Computed values

## FePZr [Pnma, no. 62]
r2SCAN results
computed E_gap: 0.00 eV

## Ti3NbAl2 [P-3m1]
r2SCAN results
magnetic moment: 0.00 μB per atom

## γ-Ni31Si12, interstitial C atom (C_{i})
PBEsol results
interstitial carbon binding energy: -1.57 eV
volume change on inserting one C atom: 7.6 Å3
net cell magnetic moment change ΔM for one added C atom: 0.00 Bohr magnetons

## rock-salt NdSb
r²SCAN+rVV10 results
crystal density: 6.84 g/cm3
E_compound − E_competing phases: -262 meV per atom
DOS(EF): 0.11 per eV per atom

## Fe3Ga3Mn2 [Pmmm, no. 47]
r2SCAN results
crystal density: 7.80 g/cm3
E_compound − E_competing phases: 47 meV per atom
cohesive energy Ec: 3.76 eV atom⁻¹
DOS(EF): 0.51 per eV per atom

## N3NaSi2 [Cmc21, no. 36]
r2SCAN results
K0: 200 GPa

## Ag2Se2SnTe [Cmc21, no. 36]
HSE06 results
computed E_gap: 0.75 eV

## cubic EuO3Ti
r2SCAN results
E_f: -3.45 eV atom⁻¹

## TiSn2O6 [P42/mnm], (210) surface
r2SCAN results
remark: may be polar
γ_surf: 1.40 J m⁻²

## O12WY6 [R-3, no. 148]
r2SCAN results
crystal density: 5.89 g/cm3
E_compound − E_competing phases: -9 meV per atom
cohesive energy Ec: 7.14 eV atom⁻¹
lab value: O12WY6 (Fm-3m): density 6000 kg/m³

## Ge2Se3 [R-3m]
vdW-DF-cx results
magnetic moment: 0.00 μB per atom

## CuEuGa2 [Cmcm, no. 63]
r²SCAN+rVV10 results
cell volume per atom: 19.2 Å^3/atom

## Cu2HgSSe3Si [Pmn21, no. 31]
r2SCAN results
shear modulus G: 27 GPa
modulus of elasticity: 71 GPa

## S3Ti2 [C2/m, no. 12]
r2SCAN results
remark: the magnetic order is undecided
maximum local magnetic moment: 0.23 Bohr magnetons
saturation magnetization: 0.00 T
absolute spin polarisation at the Fermi level: 0.00 %
magnetic energy difference ΔE = E_other − EFM (lowest-energy other order): -2 meV per magnetic atom

## FePaSb2 [P4/nmm, no. 129]
r²SCAN+rVV10 results
crystal density: 10.02 g/cm3
E_compound − E_competing phases: 59 meV per atom
cohesive energy Ec: 4.76 eV atom⁻¹
DOS(EF): 0.70 per eV per atom

## Ag16RhS8Se16Sn7 [Pm, no. 6]
r²SCAN+rVV10 results
magnetic moment: 0.00 μB per atom

## BiVO4 [Pbcn], gap: HSE06, wavelength: 589, thickness: 500
an independent-particle absorption spectrum with spin-orbit coupling (r²SCAN, with HSE06's shift) results
computed optical absorption edge minus bandgap (with SOC): 0.00 eV
refractive index at 589 nm including spin-orbit coupling: 2.53
birefringence at 589 nm with SOC: 0.081

## BCu2InSe4 [I-4, no. 82]
r²SCAN+rVV10 results
lowest antisite pair formation energy: 0.65 eV

## BaSiN2 [Cmce]
r2SCAN results
crystal density: 5.27 g/cm3
E_compound − E_competing phases: -133 meV per atom
cohesive energy Ec: 5.44 eV atom⁻¹

## Co2Fe7 [P-3m1, no. 164]
rev-vdW-DF2 results
magnetic moment: 2.32 μB per atom

## Cd3Se4Zn [P-43m, no. 215]
derived from a search for surface states (r²SCAN+rVV10) results
bulk bandgap retention at the surface with a semilocal functional: 96 %

## MoN2Nb [Pmmn, no. 59], (001) facet
r2SCAN results
work function: 3.79 eV

## Hf4N5 [I4/m, no. 87], isolated Y impurity
r2SCAN results
solution energy of Y: -1.79 eV
yttrium solution energy E_sol at saturation: 1.37 eV
change in crystal volume on incorporating a single yttrium impurity: 6.8 Å3

## AgAs3Ge12Si16 [P1, no. 1]
HSE06 results
computed smallest direct gap: 0.64 eV
computed band gap with SOC: 0.41 eV

## Sr5Ge2N6 [P212121]
r2SCAN results
K0: 71 GPa

## Ca3Ni4Ge4 [Immm], (114) surface, no spin
r2SCAN results
work function: 3.82 eV

## S2Sc4Tl [Cmcm, no. 63], (130) facet
r²SCAN+rVV10 results
γ_surf: 1.06 J m⁻²

## Lu7Pd2Te2 [Imm2]
r2SCAN results
magnetic moment: 0.00 μB per atom

## Ac2S3 [Pnma, no. 62]
HSE06 results
computed E_gap: 2.14 eV

## Ca3Fe2O7 [Cmc21, no. 36]
r2SCAN results
E_f: -2.43 eV atom⁻¹

## Pb3Bi2Te2S4 [R-3m], (0001) surface
r²SCAN+rVV10 results
ionisation energy: 5.39 eV

## Bi2Pt3Sn [Cmcm, no. 63]
r²SCAN+rVV10 results
crystal density: 14.22 g/cm3
E_compound − E_competing phases: 15 meV per atom
cohesive energy Ec: 4.86 eV atom⁻¹
DOS(EF): 0.41 per eV per atom